compound & symmetry & method & result \\
\hline
K2GeTeO6 & R3 & r2SCAN & mean atomic volume 14 Å³ per atom \\
Ti$_{2}$PdAl & Cmmm, #65 & r2SCAN & unscreened Drude plasma energy 3.67 eV; lowest principal unscreened plasma frequency 2.84 eV; lowest volume plasmon energy E$_{p}$ 15.71 eV; negative of the ratio of the real to the imaginary part of the permittivity at 633 nm 0.16; solar absorptance α$_{s}$ (opaque) 40 %; visible light transmittance of a 10 nm film 26 % \\
Y$_{2}$Cu$_{4}$InGe$_{3}$ & P-4m2, #115 & r2SCAN & resistivity–mean free path product along the worst axis 26.5 ×10⁻¹⁶ Ω m² \\
FePtSb$_{6}$ & C2/m, #12 & r²SCAN+rVV10 & elastic modulus c$_{11}$ 182 GPa; elastic modulus c$_{12}$ 43.3 GPa; elastic modulus c$_{13}$ 69.0 GPa; elastic modulus c$_{22}$ 199 GPa; elastic modulus c$_{23}$ 48.1 GPa; elastic modulus c$_{33}$ 182 GPa \\
Ca$_{3}$Mg$_{4}$Ga$_{4}$ & Immm, #71 & r2SCAN & resistivity–mean free path product along the worst axis 21.6 ×10⁻¹⁶ Ω m² \\
Na$_{3}$FeSn$_{3}$S$_{8}$ & R-3m, #166 & r2SCAN & Fe-projected spin moment magnitude from a calculation with spin-orbit coupling 3.58 μ_B \\
ZrPdAs$_{2}$ & P4/nmm, #129 & r2SCAN & σ$_{abs}$/V for a small spherical nanoparticle in water at λ = 400–700 nm 14 μm²/μm³; σ$_{abs}$/V for a small spherical nanoparticle in water at λ = 700–1350 nm 3.7 μm²/μm³ \\
K$_{5}$Cd$_{3}$F$_{12}$ & P-62m, #189 & r2SCAN & shortest Cd–F bond length 2.14 Å; shortest K–F bond length 2.60 Å \\
Ti5CuZn2 & I4/mmm & r2SCAN & g(E$_{F}$) 0.62 per eV per atom \\
Ba$_{6}$Ru$_{2}$ON$_{6}$ & R-3, #148 & r2SCAN & ratio of bulk to shear moduli (K/G) 2.02; v$_{l}$ 4.07 km/s; v$_{t}$ 2.22 km/s; average sound velocity 2.48 km/s; Debye temperature T$_{D}$ 265 K; κ$_{min}$ 0.61 W/m·K \\
Ru$_{5}$Al$_{4}$Ge & P4/mmm, #123 & r2SCAN & V$_{zz}$ at the Ge nucleus -1.44 ×10²¹ V/m²; quadrupole asymmetry parameter for germanium 0.00; size of the Ge NMR quadrupolar coupling C$_{Q}$ 6.82 MHz; highest nuclear quadrupole resonance frequency of germanium 1.14 MHz \\
Rb2PbHg2Te4 & C2/m & r²SCAN+rVV10 & theoretical E$_{gap}$ 0.7 eV \\
KPd$_{2}$F$_{5}$ & Pnma, #62 & r2SCAN & elastic modulus c$_{11}$ 41.1 GPa; elastic modulus c$_{12}$ 21.0 GPa; elastic modulus c$_{13}$ 25.4 GPa; elastic modulus c$_{22}$ 71.7 GPa; elastic modulus c$_{23}$ 26.6 GPa; elastic modulus c$_{33}$ 72.8 GPa \\
Tl$_{5}$I$_{2}$Br$_{3}$ & C2/m, #12 & r²SCAN+rVV10 & mean atomic volume 38 Å³ per atom \\
Li$_{3}$(NH$_{3}$)$_{12}$AsSe$_{4}$ & I-43m, #217 & r²SCAN+rVV10 & enthalpy of formation -0.5 eV per atom \\
Ni$_{3}$Cu & P6$_{3}$/mmc, #194 & r2SCAN & g(E$_{F}$) 0.76 per eV per atom \\